crystal, symmetry, method, heat of formation [eV per atom]
triclinic C₁₃H₁₈N₆O, P1̄, r2SCAN+rVV10, -0.1
rhombohedral Y₈As₃PS₃, R3̄m, r²SCAN, -1.9